Computed values

| Formula | Symmetry | Method | Result |
|---|---|---|---|
| Ba8SSb5 | I-4, tetragonal | r2SCAN+rVV10 | avg. Bader charge (Ba) 1.28 e; avg. Bader charge (Sb) -1.74 e; avg. Bader charge (S) -1.50 e |
| K3MgO9Pu2 | Cm, monoclinic | r2SCAN+U | avg. Bader charge (K) 0.85 e; avg. Bader charge (Mg) 1.78 e; avg. Bader charge (Pu) 2.70 e; avg. Bader charge (O) -1.08 e |
| ScCu2In | P63/mmc | r2SCAN meta-GGA | avg. Bader charge (Sc) 1.57 e; avg. Bader charge (Cu) -0.72 e; avg. Bader charge (In) -0.12 e |
| Ga3In6Zn | P21/c, monoclinic | r2SCAN meta-GGA | avg. Bader charge (Zn) -0.18 e; avg. Bader charge (In) 0.13 e; avg. Bader charge (Ga) -0.20 e |
| AsAuBa4O | Cmcm, orthorhombic | r2SCAN+rVV10 | avg. Bader charge (Ba) 1.27 e; avg. Bader charge (Au) -1.69 e; avg. Bader charge (As) -1.90 e; avg. Bader charge (O) -1.48 e |
| Fe3Ge | Pm-3m, cubic | r2SCAN meta-GGA | avg. Bader charge (Fe) 0.16 e; avg. Bader charge (Ge) -0.49 e |
| C16H13NO | P-1, triclinic | r2SCAN+rVV10 | avg. Bader charge (C) 0.09 e; avg. Bader charge (H) 0.09 e; avg. Bader charge (O) -1.26 e; avg. Bader charge (N) -1.37 e |
| Ge2MnTiY | I-4m2, tetragonal | r2SCAN meta-GGA | avg. Bader charge (Y) 1.69 e; avg. Bader charge (Ti) 1.17 e; avg. Bader charge (Mn) 0.11 e; avg. Bader charge (Ge) -1.49 e |
| AlPd6Ti | P4/mmm, tetragonal | r2SCAN meta-GGA | avg. Bader charge (Ti) 1.60 e; avg. Bader charge (Pd) -0.54 e; avg. Bader charge (Al) 1.66 e |
| Tb3ONSe2 | C2/m | r2SCAN meta-GGA | avg. Bader charge (Tb) 1.96 e; avg. Bader charge (O) -1.41 e; avg. Bader charge (N) -1.79 e; avg. Bader charge (Se) -1.35 e |
| AuBa2Bi2 | C2/m, monoclinic | r2SCAN+rVV10 | avg. Bader charge (Ba) 1.28 e; avg. Bader charge (Au) -0.84 e; avg. Bader charge (Bi) -0.86 e |
| NbSi | P213 | r2SCAN meta-GGA | avg. Bader charge (Nb) 0.85 e; avg. Bader charge (Si) -0.85 e |
| Co3In2Zn | P4/mmm, tetragonal | r2SCAN meta-GGA | avg. Bader charge (Co) -0.21 e; avg. Bader charge (Zn) 0.09 e; avg. Bader charge (In) 0.27 e |
| Al2SZr6 | P21/c, monoclinic | r2SCAN meta-GGA | avg. Bader charge (Zr) 0.84 e; avg. Bader charge (Al) -1.63 e; avg. Bader charge (S) -1.77 e |
| Fe10TiY | Pmmm, orthorhombic | r2SCAN meta-GGA | avg. Bader charge (Y) 1.65 e; avg. Bader charge (Ti) 1.39 e; avg. Bader charge (Fe) -0.30 e |
| spinel MgGa2O4 | Fd-3m | r2SCAN meta-GGA | avg. Bader charge (Mg) 1.75 e; avg. Bader charge (Ga) 1.99 e; avg. Bader charge (O) -1.43 e |
| CrNbPd14 | P4/mmm, tetragonal | r2SCAN meta-GGA | avg. Bader charge (Nb) 1.58 e; avg. Bader charge (Cr) 1.05 e; avg. Bader charge (Pd) -0.19 e |
| FeCo2 | I4/mmm | r2SCAN meta-GGA | avg. Bader charge (Fe) 0.26 e; avg. Bader charge (Co) -0.13 e |
| AuPt2Ti | Pmmn, orthorhombic | r2SCAN meta-GGA | avg. Bader charge (Ti) 1.67 e; avg. Bader charge (Pt) -0.63 e; avg. Bader charge (Au) -0.41 e |
| C13H15ClN4O3 | P1 | r2SCAN+rVV10 | avg. Bader charge (C) 0.57 e; avg. Bader charge (H) 0.09 e; avg. Bader charge (O) -1.13 e; avg. Bader charge (N) -1.28 e; avg. Bader charge (Cl) -0.19 e |
| LaS2Y | P4/mmm, tetragonal | r2SCAN meta-GGA | avg. Bader charge (La) 1.57 e; avg. Bader charge (Y) 1.74 e; avg. Bader charge (S) -1.65 e |
| PdPtV2 | Cmmm, orthorhombic | r2SCAN meta-GGA | avg. Bader charge (V) 1.04 e; avg. Bader charge (Pd) -0.83 e; avg. Bader charge (Pt) -1.26 e |
| Tl4Au6S5 | P31m | r2SCAN+rVV10 | avg. Bader charge (Tl) 0.62 e; avg. Bader charge (Au) 0.03 e; avg. Bader charge (S) -0.53 e |
| ScAg2Al | Fm-3m | r2SCAN meta-GGA | avg. Bader charge (Sc) 1.55 e; avg. Bader charge (Ag) -1.10 e; avg. Bader charge (Al) 0.65 e |
| PtZnZr | Cmcm, orthorhombic | r2SCAN meta-GGA | avg. Bader charge (Zr) 1.77 e; avg. Bader charge (Pt) -1.82 e; avg. Bader charge (Zn) 0.05 e |
| As2OS2 | P-1, triclinic | r2SCAN+rVV10 | avg. Bader charge (As) 1.22 e; avg. Bader charge (O) -1.19 e; avg. Bader charge (S) -0.62 e |
| PdGa2Al | Cmcm | r2SCAN meta-GGA | avg. Bader charge (Pd) -1.74 e; avg. Bader charge (Ga) 0.14 e; avg. Bader charge (Al) 1.46 e |
| Ag2BaBi2 | P21/m, monoclinic | r2SCAN+rVV10 | avg. Bader charge (Ba) 1.31 e; avg. Bader charge (Ag) -0.28 e; avg. Bader charge (Bi) -0.38 e |
| K2ReI2Br4 | C2/m | r2SCAN+rVV10 | avg. Bader charge (K) 0.86 e; avg. Bader charge (Re) 1.33 e; avg. Bader charge (I) -0.43 e; avg. Bader charge (Br) -0.55 e |
| CoIr4Ni | Cmc21, orthorhombic | r2SCAN meta-GGA | avg. Bader charge (Co) 0.51 e; avg. Bader charge (Ni) 0.25 e; avg. Bader charge (Ir) -0.19 e |
| Al3Ni2Pd | P4/mmm, tetragonal | r2SCAN meta-GGA | avg. Bader charge (Ni) -1.88 e; avg. Bader charge (Pd) -1.72 e; avg. Bader charge (Al) 1.83 e |
| Pt3Rh2Sn | Fddd, orthorhombic | r2SCAN meta-GGA | avg. Bader charge (Rh) -0.05 e; avg. Bader charge (Pt) -0.32 e; avg. Bader charge (Sn) 1.05 e |